Ag16Hg7PdGe8S32 (P1); r2SCANh; computed band gap with spin-orbit coupling 1.09 eV; energy above competing phases 17 meV/atom
Li5PbGa3F18 (lithium lead gallium fluoride) (P321); HSE06; computed band gap with spin-orbit coupling 4.36 eV
OsCu16Si7O24 (Pm); B3LYP; computed band gap with spin-orbit coupling 2.40 eV; density 4.46 g/cm³; energy above competing phases 160 meV/atom
Nb8B8O31S (Cm); r2SCANh; computed band gap with spin-orbit coupling 2.95 eV; density 5.20 g/cm³; energy above competing phases 68 meV/atom
Ca3CdO4 (calcium cadmium oxide) (I4/mmm); HSE06; computed band gap with spin-orbit coupling 3.25 eV; energy above competing phases 0 meV/atom
NbGd16Si7O40 (P1); HSE06; computed band gap with spin-orbit coupling 2.38 eV
W4AsN71 (P1); HSE06+D3; computed band gap with spin-orbit coupling 1.92 eV; density 2.60 g/cm³; energy above competing phases 778 meV/atom
PdTi8Sn15O48 (Cmm2); HSE06; computed band gap with spin-orbit coupling 3.20 eV; density 6.16 g/cm³; energy above competing phases 45 meV/atom
Mg8ZnSe9 (magnesium zinc selenide) (P3m1); HSE06; computed band gap with spin-orbit coupling 2.50 eV
Th5LaK2O11N (P21/m); HSE06; computed band gap with spin-orbit coupling 3.82 eV; energy above competing phases 44 meV/atom
Y23AgAl8O48 (yttrium silver aluminum oxide) (P1); HSE06; computed band gap with spin-orbit coupling 2.12 eV
Sr4Ag6HgCdAs6O24 (P1); r2SCANh; computed band gap with spin-orbit coupling 2.11 eV; density 5.79 g/cm³; energy above competing phases 29 meV/atom
Zr7Hf2Mg3Li12N18 (C2/m); HSE06; computed band gap with spin-orbit coupling 2.49 eV
LiAg3Mg4Zn4Al4O16 (C2/m); HSE06; computed band gap with spin-orbit coupling 3.08 eV
MoZn14Mg6Te3O32 (C2); HSE06; computed band gap with spin-orbit coupling 3.29 eV; energy above competing phases 38 meV/atom
ordered Cd0.125Zn0.875Se (F-43m); HSE06; computed band gap with spin-orbit coupling 2.08 eV